Simulation summary

| formula | symmetry | system | method | remark | result |
|---|---|---|---|---|---|
| trigonal Ca<sub>2</sub>SF<sub>2</sub> | P-3m1, trigonal | - | r²SCAN+D4 | - | lowest optical phonon frequency at Γ (imaginary shown as negative) 159.7 cm^-1; average high-frequency dielectric constant 3.181; directionally averaged long-wavelength refractive index 1.784; optical birefringence (extraordinary minus ordinary) -0.081 |
| hexagonal Sr-Pt-Hg compound SrPt<sub>2</sub>Hg<sub>3</sub> | P6/mmm, hexagonal | - | PBEsol | without LO-TO splitting | ω<sub>max</sub>(Γ) 174 cm^-1 |
| cubic Sc-Ni-Ag compound Sc<sub>2</sub>NiAg | Fm-3m, cubic | - | PET-OMat-S (machine-learned potential) | - | speed of sound (longitudinal, polycrystalline) 4.658 km s⁻¹; transverse wave speed c<sub>T</sub> in a polycrystalline solid 2.136 km s⁻¹; elastic-constant Debye temperature T<sub>D</sub> 273.0 K |
| tetragonal lithium cadmium aluminum selenide LiCd<sub>2</sub>AlSe<sub>4</sub> | I-42m, tetragonal | - | N12 | - | static k value 9 |
| orthorhombic Ti-Zn-Cd compound Ti<sub>3</sub>Zn<sub>2</sub>Cd | Cmmm, orthorhombic | - | BLYP | - | net magnetization 0.2 μB/atom |
| PtPdAgGa | P4mm | - | PBEsol+SOC | - | N(E) within ~0.2 eV of E<sub>F</sub> 0.274 states/eV per atom; mean Fermi speed 8.766 10⁵ m/s |
| GaGeTe | C2/m | +2.25% uniaxial strain along [100] | rVV10 | doubtful: it relaxed to a cell whose proportions differ from the given one's by over 8% | strain energy 3.187 meV/atom; tension-positive uniaxial stress 1.545 GPa |
| tetragonal calcium chromium molybdenum oxide Ca<sub>2</sub>CrMoO<sub>8</sub> | I-4m2, tetragonal | - | r²SCAN+rVV10 | - | theoretical bandgap 2.9 eV |
| orthorhombic rubidium gold chloride Rb<sub>2</sub>AuCl | Cmcm, orthorhombic | uniaxial strain ε = -2.4% along [010] | PBEsol | without LO-TO splitting | ω<sub>max</sub>(Γ) 162 cm^-1 |
| In3GaP2Sb2 | R3m | +1.2% biaxial strain in the (0001) plane | SG4 | - | N(E) within ~0.2 eV of E<sub>F</sub> 0.039 states/eV per atom; strain energy 2.726 meV/atom; ⟨σ<sub>∥</sub>⟩ (tension positive) 1.304 GPa |
| trigonal ordered Mg<sub>0.125</sub>Cd<sub>0.875</sub>S<sub>0.125</sub>Se<sub>0.875</sub> | P3m1, trigonal | ε<sub>biax</sub> = -1.5% in the (0001) plane | mBEEF | - | theoretical E<sub>g</sub> (direct) 1.405 eV |
| rhombohedral francium potassium bromide FrKBr<sub>2</sub> | R-3m, rhombohedral | fixed FrKCl<sub>2</sub> cell | PBEsol | - | static k value 5 |